Computed values

TlSe-type InGaTe2 (I4/mcm), (100) surface, 4.1 Å film by r2SCAN+rVV10 → specific surface energy 0.35 J/m²
Pt2Ni (I41/amd), (001) surface, 22.8 Å film by DFT-r2SCAN → specific surface energy 2.40 J/m²
KIrSe2(11-20) surface (R-3m, rhombohedral), 9.7 Å slab by PET-OMAD-S (machine-learned potential) → specific surface energy 0.87 J/m²
PrPd2Si2 (I4/mmm), (100) surface, 4.1 Å film by SevenNet-l3i5 (machine-learned potential) (remark: not the ground state) → specific surface energy 1.10 J/m²
Zr2Ti3Ni2(010) surface (C2/m, monoclinic), 9.7 Å slab by PET-OMat-S (machine-learned potential) → specific surface energy 1.82 J/m²
Ca5Zn4Ge (P4/mmm), (110) surface, 10.1 Å film by DFT-PBEsol → specific surface energy 0.74 J/m²
WPt5(010) surface (Cmmm, orthorhombic), 17.6 Å slab by HSE12s (remark: doubtful: it includes the strain energy of another functional's geometry) → specific surface energy 1.74 J/m²
HfNb2Ga2(100) surface (P4/mbm, tetragonal), 7.0 Å slab by DFT-PBEsol → specific surface energy 2.69 J/m²
CrFe3Sb4(10-10) surface (P-3m1, trigonal), 6.8 Å slab by DFT-HSE06 (remark: doubtful: it includes the strain energy of another functional's geometry) → specific surface energy 0.54 J/m²
La2Pd2Au3(001) surface (C2/m, monoclinic), 6.7 Å slab by DFT-PBEsol → specific surface energy 1.32 J/m²
CaCuBi (P4/nmm), (100) surface, 11.3 Å film by vdW-DF-cx (remark: doubtful: it includes the strain energy of another functional's geometry) → specific surface energy 0.82 J/m²
Sc4Au2CuGa(11-20) surface (R-3m, rhombohedral), 4.7 Å slab by PET-OMat-S (machine-learned potential) → specific surface energy 1.07 J/m²